When the band of the Ru-C stretch of CH bonded to two C and Ru (one mode per cell) at the reacting site before the step O-Ru(C5H5)* + HCOOH → O-Ru(O2CH)* + CpH (earlier: RuCp2 binds at O-H and loses Cp as CpH) on α-cristobalite SiO2(101) with 4.9 single silanols per nm² (1.6 nm² cell) is calculated with rev-vdW-DF2 (remark: not checked against measurements; less sure, as it couples to atoms that were held), the infrared intensity (per cell, field normal to the surface) is 0.2 km/mol.

When the band of the wag of NH2 bonded to two Si (mixed with the twist of NH2 bonded to two Si; one mode per cell) at the reacting site after the step N-H* + MoCl5 → N-MoCl4* + HCl on β-Si3N4(0001) with surface densities of 6.0 nm⁻² for NH2 and 6.0 nm⁻² for NH (computational cell 1.5 nm² in area) is calculated with rev-vdW-DF2 (remark: not checked against measurements; other bonds also changed, which the equation doesn't show; the product may have lower forms), the infrared intensity (per cell, field normal to the surface) is 16 km/mol.

We ran rev-vdW-DF2 on the band of the Si-N stretch of N bonded to two C and Si (mixed with the N-C stretch of CH3 bonded to N; N-C stretch of CH2 bonded to C and N; one mode per cell) at the reacting site after the step Si-H* + Hf(NEtMe)4 → Si-NEtMe* + HfH(NEtMe)3 on Si(100)-(2×1), with one H on each dimer atom (1.2 nm² cell) (remark: not checked against measurements; the product may have lower forms) and found that its infrared intensity (per cell, field normal to the surface) is 5.9 km/mol.